First-principles data

Q: What does optB88-vdW//rev-vdW-DF2 give for the reaction CH3C(CH3)OH* → CH3C(CH3)O* + H* on Ni(111) (remark: the same calculation in rev-vdW-DF2 missed its lab check)?
A: The reaction barrier measured from the adsorbed reactant is 0.70 eV.

Task: estimate the rev-vdW-DF2 result for the reaction Al(Me-amd)(C2H5)* → Al(C2H5)* + Me-amd* on Al-terminated θ-CuAl2(001) (Me-amd: N,N'-dimethylacetamidinate) (remark: this method missed its lab check; the saddle has no imaginary mode on a rigid slab; DFT didn't follow the whole path).
Answer: reaction barrier measured from the adsorbed reactant 0.86 eV

Task: estimate the optB88-vdW//rev-vdW-DF2 result for the loss of one H atom from adsorbed CH2OH to the Al/Co-terminated CoAl(110) surface, leaving CHOH* and H* (remark: the same calculation in rev-vdW-DF2 missed its lab check).
Answer: reaction barrier measured from the adsorbed reactant 0.20 eV

Q: What does optB88-vdW//rev-vdW-DF2 give for AlF* dissociation to Al* and F* on Al-terminated Al3Ta(110) (remark: the same calculation in rev-vdW-DF2 missed its lab check)?
A: The reaction barrier measured from the adsorbed reactant is 0.03 eV and the transition-state energy referenced to the vapor-phase reactant is -1.16 eV.